Computed values

[PBE] CuFeP [P-62m, hexagonal]: average DOS within approximately ±0.2 eV of the Fermi level = 0.514 states/eV per atom, spin polarization around the Fermi energy = 7.07 %, maximum local spin moment = 1.931 μ_B
[PBEsol] Hf2W2N5 [C2/m, monoclinic], +4.5% equibiaxial strain in (001): average DOS within approximately ±0.2 eV of the Fermi level = 0.259 states/eV per atom
[r2SCAN] CdCu2 [I4/mmm], on the lattice of ScCu2: average DOS within approximately ±0.2 eV of the Fermi level = 0.291 states/eV per atom, average v_F = 12.73 10⁵ m/s
[PBE] CaMnSe3 [I4/m, tetragonal], +0.75% equibiaxial strain in (110) (remark: not the ground state; doubtful: the cell's symmetry or starting geometry may have kept it from a lower structure): average DOS within approximately ±0.2 eV of the Fermi level = 0.330 states/eV per atom, maximum local spin moment = 2.996 μ_B, E(ε) − E(0) = 0.752 meV atom⁻¹
[SCAN] MoZr4N5 [Immm, orthorhombic]: average DOS within approximately ±0.2 eV of the Fermi level = 0.409 states/eV per atom
[WC] Zn3AlPAs2 [P-6m2, hexagonal]: average DOS within approximately ±0.2 eV of the Fermi level = 0.340 states/eV per atom
[LDA] L12 MnNi3 [Pm-3m, cubic]: average DOS within approximately ±0.2 eV of the Fermi level = 1.037 states/eV per atom, average v_F = 2.626 10⁵ m/s, spin polarization around the Fermi energy = -3.66 %, maximum local spin moment = 3.426 μ_B; vs experiment: ordered moment 3.18 μB (for Mn, ordered alloy, average Mn moment)
[PBE] NiZnN2Cl2 [Amm2, orthorhombic], at p = 4 GPa: average DOS within approximately ±0.2 eV of the Fermi level = 0.427 states/eV per atom
[rSCAN] B2 PdAl [Pm-3m], +1% biaxial strain in the (110) plane, other dimensions held: average DOS within approximately ±0.2 eV of the Fermi level = 0.307 states/eV per atom, average v_F = 10.93 10⁵ m/s
[LDA] YGa2 [P6/mmm, hexagonal]: average DOS within approximately ±0.2 eV of the Fermi level = 0.403 states/eV per atom, average v_F = 6.409 10⁵ m/s
[PBEsol] Ta2Nb2AsP3 [Cm, monoclinic], +1.2% equibiaxial strain in (010) (remark: doubtful): average DOS within approximately ±0.2 eV of the Fermi level = 0.137 states/eV per atom
[PBEsol] PdAuSn8 [C222], +1.6% biaxial strain in the (010) plane: average DOS within approximately ±0.2 eV of the Fermi level = 0.381 states/eV per atom, half-trace of the in-plane stress tensor (compression negative) = 1.626 GPa